DFT (r2SCAN) gives Mo2KSbO8(01-1) surface (space group No. 2) a surface energy per unit area of 0.2 J/m².